Bi1 In1 S2 (P3m1, trigonal); r2SCAN shifted to the HSE06 gap with spin–orbit coupling; refractive index in the long-wavelength limit: 3.56; optical permittivity ε_opt: 12.7; 589 nm refractive index: 4.39; birefringence in the long-wavelength limit: 0.019; birefringence at 589 nm: 0.113; optical absorption edge at 1 μm⁻¹ (direct transitions only): 1.07 eV
F2 O1 Sn2 (P2_1/m, monoclinic); r2SCAN+rVV10 shifted to the HSE06 gap; refractive index in the long-wavelength limit: 2.16; optical permittivity ε_opt: 4.67; 589 nm refractive index: 2.29; birefringence in the long-wavelength limit: 0.169; birefringence at 589 nm: 0.230; optical absorption edge at 1 μm⁻¹ (direct transitions only): 3.52 eV